ZrS<sub>2</sub>, ultrathin sheet by PET-MAD-S 1.6+D3(BJ) (machine-learned potential) → heat of formation -1.81 eV per atom
ordered Mo<sub>0.5</sub>W<sub>0.5</sub>O<sub>3</sub> (space group P4mm, no. 99), m/n superlattice, m = 1, n = 1 by GGA-PBE (remark: doubtful: it includes the strain energy of another functional's geometry) → heat of formation -2.03 eV per atom